## TiN(111), with a full layer of O in the places of the next N, and H on one O in three versus methylated amorphous SiO2 (a model of SiOCH), with 2.8 Si-CH3 and 1.4 OH per nm², initial uptake of bis(ethylcyclopentadienyl)ruthenium after the inhibitor (dimethylamino)trimethylsilane (100 Pa; a layer with a one-molecule gap in each cell wherever it stays, which leaves SiOCH with none), precursor at 10 Pa
transition-state theory on r²SCAN+rVV10 (no better than guessing on published processes) results
remark: this method missed its lab check on sticking probabilities; first steps on ideal surfaces, not a film's selectivity; one patch of a glass that a learned potential made; the limits are for a further step that takes 1 s or no time; the slab may have a lower form; this approach missed its lab check on selectivity; uptake on SiOCH may be too high; uptake on oxidised TiN is rough
log₁₀ of uptake rate on oxidized TiN over SiOCH (lower limit, 150 °C): 2.2
upper end of the estimated range of log10 of the oxidized TiN to SiOCH uptake rate ratio at 150 °C: 22.8